Calculated properties

titanium palladium silicide TiPdSi4 (Amm2, no. 38) by DFT-PBEsol -> density 5.200 g/cm³, mean distance to the nearest neighbour 2.528 Å, lattice constant a 3.624 Å, lattice constant b 3.672 Å, lattice constant c 12.79 Å, mean distance from the Pd site to its 10 nearest neighbours 2.671 Å
calcium bismuth tantalum oxide Ca2BiTaO6 (P4/mmm, no. 123) by DFT-PBE -> density 6.164 g/cm³, mean distance to the nearest neighbour 2.227 Å, lattice constant a 4.242 Å, lattice constant c 8.472 Å, mean distance from the Ca site to its 12 nearest neighbours 3.003 Å